Simulation summary

* Mo adatom at a close-packed step on Mo(110) with Si at alternate step-edge sites: transition-state theory on PBEsol with r2SCAN+rVV10's prefactor (remark: the same calculation in r2SCAN+rVV10 missed its lab check on barriers; the adatom is metastable, as it's lower once it enters or rearranges the surface; the added element's arrangement is assumed) jump rate per path over the step edge to the lower terrace at 25 °C 1.2e-17 s⁻¹, jump rate per path over the step edge to the lower terrace at 100 °C 1e-11 s⁻¹, jump rate per path over the step edge to the lower terrace at 250 °C 6.1e-05 s⁻¹, jump rate per path over the step edge to the lower terrace at 400 °C 0.34 s⁻¹
* TiN(001)/a-HfO2/TiN(001) stack, O atom (bonded to 4 Hf at 2.04 to 2.83 Å; 2.6 Å from the defect's centre; 4.5 Å into the amorphous HfO2 from the electrode's outer plane) at an O vacancy (4.3 Å into the amorphous HfO2 from the electrode's outer plane) in a stack: PBEsol ΔSCF on r2SCAN geometries (remark: atoms' shifts narrowly missed their lab check; one small model of the interface; the stack has a lower, rebuilt form) O 1s core-level shift relative to the same atom in the defect-free structure 0.09 eV, initial-state component of the O 1s CLS vs. the same atom in the defect-free cell 0.22 eV, final-state (screening) contribution to the O 1s binding energy shift relative to the same atom in the defect-free structure -0.13 eV
* bare (001) surface of the monoclinic polymorph of WO3, ordered monolayer of the thiol C4H10S (R-SH → RS* + H*, R = butyl, H* on a surface anion): r2SCAN+rVV10 on rev-vdW-DF2 geometries (remark: this kind of calculation missed its lab check; at one density or more, protons moved, so the layer isn't quite the equation's product) preferred areal density based on per-molecule energy (1.84 versus 3.69) 1.84 molecules/nm²
* Al at the coincidence-site-lattice (CSL) interface of Cu(111) and trigonal Ta2N(0001) with Ta termination, 1 solute per 0.72 nm², 13:9 surface unit cell match, twist angle 13.9°, Ta2N strain -1.2% and -1.2%: r2SCAN (remark: not checked against measurements; an idealized interface, with no sites tried inside the Ta2N; the conductor would break within itself first) solute segregation energy to the free Ta2N fracture surface relative to a substitutional site in bulk Cu (negative if bound) 0.56 eV
* adsorbate-free Cu(111), C atom (bonded to 2 C and S) of intact adsorbed PhSH, coverage 1.14 × 10¹⁴ cm⁻²: RPBE ΔSCF on r2SCAN+rVV10 geometries (remark: its lab check passed, but had no case like this) C 1s core-level binding energy relative to EF (calibrated against one experimental peak) 285.16 eV
* layered hexagonal (held flat) Al0.83Sc0.17N with O on 12.5% of the anion sites and compensating vacancies on 4.17% of the cation sites, stress-free, one quasi-random Al38Sc8N42O6 cell: PBEsol (remark: not checked against measurements) unit-cell edge length a 3.370 Å, c-axis lattice constant 4.190 Å
* the gas-phase dissociative electron attachment e⁻ + Te(OH)2 → Te(OH)⁻ + OH: CCSD(T)//ωB97X-D3(BJ) (remark: not checked against measurements) reaction threshold energy from thermochemistry at 0 K 1.09 eV
* monoclinic (P21/c) ZrO2, clamped to the polar phase's (011) plane at +3% biaxial strain, in its own lowest orientation: r2SCAN+rVV10 (remark: not checked against measurements) short lattice constant of the pseudocubic cell 4.936 Å, pseudocubic lattice parameter bpc, with apc ≤ bpc ≤ cpc 5.075 Å, longest edge of the pseudocubic cell 5.429 Å
* InGaZnO4 (amorphous, low density, 5.24 g/cm³), Zn atom (bonded to 4 O at 1.93 to 2.03 Å), undefected host, quenched structure no. 8: LAK on r2SCAN geometries (remark: such values missed their lab check; a learned potential made the glass) zinc-67 quadrupolar coupling C_Q 16.4 MHz
* SiO2 on Si(001) (model 4), Si atom (bonded to 3 Si at 2.39 to 2.44 Å; 0.0 Å from the defect's centre; 0.5 Å into the Si from the interface) at a Si dangling bond (backed by three Si, a model of the Pb1 centre) (charge -1; 0.5 Å into the Si from the interface) in a stack: r2SCAN ΔSCF on HSE06 geometries (remark: atoms' shifts narrowly missed their lab check; one small model of the interface; the frozen core made Si's shifts 12% too large in test molecules) Si 2p core-level shift relative to the same atom in the defect-free structure -1.59 eV
* rearranged form of bare monoclinic HfO2(001), after replacing 5.7 O per nm² by 2 Br each, removal of one surface atom as HfBr4(g), 1.05 nm² cell: RPBE//r2SCAN+rVV10 (remark: not checked against measurements; a rebuilt layer, which a real surface needn't reach; an upper bound) energy cost of removal at the easiest site found, with any ligands abstracted from the surface -0.20 eV
* unpassivated, adsorbate-free Ge(001) surface, 2×1, reaction SiH3CH3(g) → SiH2CH3* + H* (dissociative adsorption; SiH2CH3 goes to the Ge atom and H to the B atom) at the two atoms of one dimer (bare Ge and bare B), cell cross-section 2.56 nm² parallel to the surface: transition-state theory on HSE06-D3(BJ)//r2SCAN+rVV10 (remark: r2SCAN+rVV10 missed its lab check on barriers; a barrierless path may exist; a higher saddle may lie on the way; a lower path may exist; the saddle covers only a later part of the step; the saddle may be that of another motion) log10 of the rate constant in s⁻¹ from the start of the path at 300 °C 11.3, log10 of the rate constant in s⁻¹ from the start of the path at 400 °C 11.5, log10 of the rate constant in s⁻¹ from the start of the path at 500 °C 11.7